{"compound": "MnSi2", "space_group": "P6222", "method": "r2SCAN+rVV10", "density of states within about 0.2 eV of the Fermi energy [states/eV per atom]": 0.271, "spin polarization ratio near the Fermi energy [%]": 99.95, "largest on-site spin moment [μ_B]": 1.191}
{"compound": "TaV5Rh2", "space_group": "P-4m2", "method": "rVV10", "density of states within about 0.2 eV of the Fermi energy [states/eV per atom]": 0.880}
{"compound": "SnSi5", "space_group": "P3m1", "method": "MN15", "calculated band gap Eg [eV]": 1.7}
{"compound": "SrInGeH", "space_group": "P3m1", "method": "RPA@r2SCAN", "formation enthalpy [eV atom⁻¹]": -0.4}
{"compound": "CsRb3AuICl2", "space_group": "Pm", "method": "r2SCAN+D3(BJ)-ATM", "lowest zone-centre optic mode frequency (negative when imaginary) [cm^-1]": 23.96, "average ε∞": 2.726, "zero-frequency electronic refractive index (directional average)": 1.651}
{"compound": "Ta4W", "space_group": "R-3m", "system": "-1.5% uniaxial strain along [11-20]", "method": "DFT (PBEsol)", "lowest zone-centre optic mode frequency (negative when imaginary) [cm^-1]": 130.0}
{"compound": "ordered In0.5Ga1.5STe2", "space_group": "P1", "method": "DFT (PBEsol)", "remark": "doubtful", "low-frequency dielectric constant": 14}
{"compound": "ordered Hf0.25Zr0.75WN", "space_group": "I4mm", "method": "MACE-MPA-0 (machine-learned potential)", "GH [GPa]": 128.2, "VRH Young's modulus [GPa]": 336.9, "elastic constant C11 [GPa]": 517.5, "elastic constant C12 [GPa]": 169.8, "elastic constant C13 [GPa]": 205.4, "elastic constant C33 [GPa]": 525.8}